Simulation summary

Ca2ZnAl3 (space group Cm, No. 8); r2SCAN; d_NN(Zn–Al): 2.63 Å; shortest Al–Al bond length: 2.68 Å; d_NN(Ca–Al): 3.12 Å